transition-state theory on HSE06-D3(BJ)//r²SCAN+rVV10 predicts that the reaction O-H* + LaCp3 → O-La(C5H5)2* + CpH (first ligand exchange) on SiO2(101) (α-cristobalite, 4.9 single silanols/nm²) (1.63 nm² cell) (remark: r2SCAN+rVV10 missed its lab check on barriers; the products lie above the transition state) has a base-10 logarithm of the forward reaction rate constant (s⁻¹) from the adsorbed complex at 100 °C of 3.7, a base-10 logarithm of the forward reaction rate constant (s⁻¹) from the adsorbed complex at 200 °C of 5.5, a base-10 logarithm of the forward reaction rate constant (s⁻¹) from the adsorbed complex at 300 °C of 6.7 and a base-10 logarithm of the forward reaction rate constant (s⁻¹) from the adsorbed complex at 400 °C of 7.6.